DFT results

formula & space group & system & functional & result \\
\hline
Cs$_{3}$CrS$_{3}$ & Cmce, No. 64 & - & r2SCAN+rVV10 & Cr atomic magnetic moment μ(Cr) 2.60 μ_B \\
Na3La2TiS6 & C2/m & - & DFT-HSE06 & max abs(m) in Ti atomic spheres 0.83 μ_B \\
Sc$_{3}$Fe$_{8}$Zn & R3m, No. 160 & - & DFT-r2SCAN & resistivity–mean free path product along the worst axis 23.7 ×10⁻¹⁶ Ω m²; degree of transport spin polarisation 66 % \\
ZrRh$_{5}$P & P4/mmm, No. 123 & - & DFT-r2SCAN & imaginary dielectric function ε$_{2}$ (interband only) at 3 eV 20; imaginary dielectric function ε$_{2}$ (interband only) at 5 eV 14 \\
C12H4B2Br2Cl4 & C2/c & - & r2SCAN+rVV10 shifted to the HSE06 gap & n(0) 2.01; electronic part of the relative permittivity (ε$_{el}$) 4.04; index of refraction n for 589 nm light 2.15; optical anisotropy Δn in the long-wavelength limit 0.359; double refraction for 589 nm light 0.451; energy at which direct absorption first reaches 1 per micrometre 3.22 eV \\
W$_{3}$Ru$_{3}$Pt$_{2}$ & Pmmm, No. 47 & - & DFT-r2SCAN & color coordinate L* 84; CIELAB a* (+ red, − green) 1; b* coordinate in CIELAB colour space 2; chroma (C*$_{ab}$) 2 \\
PdRhIrS4 & Imma, No. 74 & 193Ir Mössbauer resonance & DFT-r2SCAN & Ir IS vs. Ir metal -0.32 mm/s \\
C$_{9}$H$_{6}$S$_{2}$ & P$\bar{1}$, No. 2 & - & r2SCAN+rVV10 & shear modulus 6.8 GPa; Young modulus 17.3 GPa; ν 0.27; ρ 1.56 g/cc; B 11.9 GPa; universal elastic anisotropy (A$_{U}$) 2.0 \\